Simulation summary

We ran vdW-DF3-opt2 on BiSeI [P4/nmm, #129] and found that its net magnetic moment is 0.00 μB per atom.
We ran r²SCAN on Ta5Ge3C [P6_3/mcm, #193] and found that its net magnetic moment is 0.00 μB per atom.